DFT results

According to DFT-LDA, a neutral Pt monovacancy (next to 1 S and 5 Se) in TaPt2S2Se4 (Cm, No. 8) (27-atom simulation cell) has a D(E) averaged from about 0.4 eV below to about 0.4 eV above E_F of 0.357 states/eV per atom.
According to optPBE-vdW, Nb12CuPb3 (Fm-3, No. 202) has a D(E) averaged from about 0.4 eV below to about 0.4 eV above E_F of 1.261 states/eV per atom.
At the DFT (PBEsol) level, Ta2Nb2Cr6CoNi (P2/m, No. 10) shows a D(E) averaged from about 0.4 eV below to about 0.4 eV above E_F of 1.254 states/eV per atom and a mixing energy relative to TaNbCr3Co and TaNbCr3Ni in the P2/m structure of -1.006 meV atom⁻¹.
At the r2SCAN+SOC level, Pt10GeSi4 (C2/m, No. 12) shows a D(E) averaged from about 0.4 eV below to about 0.4 eV above E_F of 0.262 states/eV per atom.
At the r2SCAN meta-GGA level, substitutional As on the Sb site (site 1 of 3) in Sr2Ni3AuSb4 (C222, No. 21) (1 out of 12) shows a D(E) averaged from about 0.4 eV below to about 0.4 eV above E_F of 0.481 states/eV per atom.
According to r2SCAN meta-GGA, substitutional Cd on the Zn site (site 2 of 3) in Ba2Au3Zn4Sn (C222, No. 21) (1 out of 12) has a D(E) averaged from about 0.4 eV below to about 0.4 eV above E_F of 0.476 states/eV per atom.
According to SOGGA, neutral interstitial N in Nb15In (Pm-3m, No. 221) (32-atom simulation cell) has a D(E) averaged from about 0.4 eV below to about 0.4 eV above E_F of 1.038 states/eV per atom.
According to HSE06 hybrid DFT, substitutional N on the C site in Sc4C2SSe (P-6m2, No. 187) (1 out of 8) has a D(E) averaged from about 0.4 eV below to about 0.4 eV above E_F of 0.126 states/eV per atom.